First-principles data

formula, system, method, remark, mean bond length in cation plane 1 from the higher-E_vac surface [Å], mean bond length in cation plane 2 from the higher-E_vac surface [Å], mean bond length in cation plane 3 from the higher-E_vac surface [Å], mean bond length in cation plane 4 from the higher-E_vac surface [Å], mean bond length in cation plane 5 from the higher-E_vac surface [Å], mean bond length in cation plane 6 from the higher-E_vac surface [Å]
"substrate-free Hf0.5Zr0.5O2 film 8 cation layers thick, cut parallel to the (011) plane of the monoclinic P21/c crystal", "Hf/Zr in alternate layers, double-sided adsorption, 3 HCl per side, cell area 38 Å²", r²SCAN+rVV10, not checked against measurements; some molecules are loosely bound and turn easily; sensitive to the arrangement of H, 2.183, 2.126, 2.131, 2.130, 2.130, 2.132